{"formula": "reaction Co(tmeda)Cl2* → Co(tmeda)Cl* + Cl* on Si-terminated CoSi2(111) precovered with 2.7 N(CH3)2 per nm²", "case": "1.49 nm² cell, tmeda: tetramethylethylenediamine", "xc": "harmonic transition-state theory on r2SCAN+rVV10//rev-vdW-DF2", "remark": "the same calculation in rev-vdW-DF2 missed its lab check on clean surfaces' barriers; only an estimate, as no saddle converged; may be too fast, as any rise to the separated fragments isn't counted", "log10 of the reaction probability per collision from the gas (300 °C, if the layer doesn't block it)": 0.0}
{"formula": "prereaction complex for gas-phase formation of AlH(CH₃)(OOH) and CH₄ from AlH(CH₃)₂ and H₂O₂ by protonolysis", "case": "spin singlet", "xc": "ωB97X-D3(BJ)", "H-C distance (bond that the reaction forms) [Å]": 2.93, "H-C Mayer bond order (bond that the reaction forms)": 0.00}
{"formula": "Si3Ge (P-4m2) with Tl on 3.12% of the Ge sites (3.8×10²⁰ cm⁻³)", "case": "ordered alloy, periodic array of neutral dopants, at the undoped r2SCAN lattice, no spin-orbit coupling", "xc": "DFT (r2SCAN)", "remark": "not checked against measurements; the mass is rough, as the band is strongly mixed", "band velocity relative to the undoped band's (corrected for the array's band folding, at the Fermi surface)": 0.91}
{"formula": "a-In–Ga–Zn–O with cation ratio In:Ga:Zn = 2:1:2", "case": "O atom (bonded to 3 In and 1 Zn; 3.03 Å from the defect) at interstitial H (charge -1; as a hydroxyl; nearest metals Zn at 2.6 Å, Zn at 2.7 Å, In at 2.7 Å, Ga at 3.0 Å and Zn at 3.2 Å)", "xc": "DFT (r2SCAN)", "remark": "not checked against measurements; a learned potential made the glass; it may ionize in a larger cell; metals trap two of the electrons, and in HSE06 such forms are almost never as stable as charge +1; includes a lasting rearrangement of the glass; without the cell's charged background, about 0.2 eV higher per unit of positive charge; with the core hole its sign may differ", "initial-state O 1s binding-energy shift (relative to its element's mean in the defect-free film) [eV]": -0.64, "initial-state O 1s binding-energy shift (relative to the same atom without the defect) [eV]": -0.10}
{"formula": "reaction MoH2(NH3)Cp2* → MoH(NH3)Cp2* + H* on Mo/N-terminated β-Mo2N(001)", "xc": "RPBE//rev-vdW-DF2", "remark": "this method puts whole depositions too far uphill; an adsorbate's ring lies on the surface, and has nearly left its metal", "reaction energy (each species adsorbed separately) [eV]": 0.10}
{"formula": "O_i near the SiO₂/Si₀.₅Ge₀.₅(001) interface, Si₀.₅Ge₀.₅ coherently strained to Si", "case": "0.1 Å into the Si0.5Ge0.5 from interface 1, bonded to 2 Si at charge 0, bonded to 2 Si at charge -2, Fermi level at the VBM of Si0.5Ge0.5, against O2 molecules", "xc": "hybrid DFT (HSE06)", "remark": "one site in one model; its rebonding leaves an atom further out short of a bond; not checked against measurements", "formation energy (charge -1) [eV]": -0.77, "formation energy (charge -2) [eV]": -0.34}
{"formula": "OH-terminated a-SiO₂, 4.1 OH/nm²", "case": "etch step (*O)3Si(OH) + HF(g) + NH3(g) → (*O)3SiF + H2O(g) + NH3(g) (HF replacing OH, with NH3 as the proton's relay), initial first coordination shell of one Si: four O neighbors at 1.60, 1.63, 1.64, 1.64 Å, in-plane cell area 1.45 nm²", "xc": "r2SCAN+rVV10", "remark": "not checked against measurements; a proton is already shared or passed in the adsorbed state; one patch of a glass that a learned potential made; one site of one small amorphous model; the surface is metastable, as it has a lower form", "co-adsorption energy of both molecules before reaction (negative if bound) [eV]": -1.83}
{"formula": "clean AlN(0001) (2×2) Al-adatom surface", "case": "neutral As atom on N's site, cell area 1.00 nm²", "xc": "r2SCAN+rVV10", "remark": "this method missed its lab check; includes a rearrangement of the surface", "segregation energy from the sixth atomic layer to the second atomic layer (negative if favourable) [eV]": -2.88, "segregation energy from the sixth atomic layer to the fourth atomic layer (negative if favourable) [eV]": -0.73}
{"formula": "[V(C₂H₅NO₂)(OH)(H₂O)₄]2+ cation in aqueous media", "case": "octahedral, triplet, ligand bound by 1 carboxyl O, protonated at amine N; ligand, in any protonation state: glycinate", "xc": "B3LYP-D4/C-PCM with no outer waters", "O-H bond length of the most positive H [Å]": 0.972, "zero-point energy [kJ/mol]": 515.3, "coordination number of V": 6}
{"formula": "Si2N2O", "sg": "Cmc21", "case": "Al on Si's site next to O on N's site, charge 0", "xc": "DFT (r2SCAN)", "Bader charge of Si (mean over 2 atoms 3.7 Å from the defect's centre) [e]": 3.12}
{"formula": "polar orthorhombic (Pca21) Hf0.5Zr0.5O2 with Sr on 3.12% of the cation sites and compensating vacancies on 1.56% of the O sites", "case": "(111) film at -3% biaxial strain, one quasi-random Zr16Hf15SrO63 cell, uniform polarization reversal with oxygen crossing the cation planes, through Pbcm", "xc": "r2SCAN+rVV10", "remark": "not checked against measurements", "switching barrier [meV per formula unit]": 117.1, "energy of the reversed state relative to the start, with the dopants left in place [meV per formula unit]": -2.2, "spontaneous polarization (half the charge switched along c) [μC/cm²]": 62.1, "spontaneous polarization (normal to the film) [μC/cm²]": 37.5}
{"formula": "amorphous oxide of In and Zn in the atomic ratio 1:3", "case": "O atom (bonded to 4 Zn; 3.84 Å from the defect) at an O vacancy (charge +2; the missing O was bonded to 1 In and 3 Zn; nearest metals Zn at 2.2 Å, Zn at 2.2 Å, In at 2.6 Å, Zn at 2.6 Å and Zn at 3.5 Å)", "xc": "DFT (r2SCAN)", "remark": "not checked against measurements; a learned potential made the glass; without the cell's charged background, about 0.2 eV higher per unit of positive charge; with the core hole its sign may differ", "initial-state O 1s binding-energy shift (relative to its element's mean in the defect-free film) [eV]": -0.18, "initial-state O 1s binding-energy shift (relative to the same atom without the defect) [eV]": 0.10}